Calculated properties

According to LDA, YHF in #216 (under 12 GPa) has a density of electronic states g(E) within roughly 0.2 eV on either side of the Fermi level of 0.352 states/eV per atom and an average Fermi velocity of 4.922 10⁵ m/s.
According to PBEsol, Hg2MgS3 in #156 has a ΔHf of -0.58 eV atom⁻¹.
According to PBE, Mn3B in #63 (remark: doubtful) has an average volume per atom of 9.3 Å^3/atom.
According to SCAN, BiAu2AsO8 in #5 has a directional harmonic mean hole mass ⟨1/mh*⟩⁻¹ of 4.059 m_e.
According to r2SCAN, GaAl3N4 in P-4m2 (-3.6% biaxial strain in the (110) plane) has a cell parameter a of 3.116 Å, a unit-cell edge length c of 8.471 Å, a density ρ of 4.184 g/cc, a mean nearest-neighbour distance of 1.876 Å, a shortest Al–neighbor distance in the first coordination shell of 1.866 Å and a largest Al–ligand distance in the first coordination shell of 1.874 Å.
According to PBEsol+D3, LiNaSO in #156 (under 10 GPa) has an average volume per atom of 13.0 Å^3/atom.
According to PBEsol, ordered NiGe0.125Si0.875 in #8 (-1.5% biaxial strain in (001), no Poisson relaxation) has a density of electronic states g(E) within roughly 0.4 eV on either side of the Fermi level of 0.265 states/eV per atom and an average of the two in-plane principal stresses (tension taken as positive) of -6.570 GPa.
According to rev-vdW-DF2, VSiCSn in #160 has a magnetization M of 0.40 μB/atom.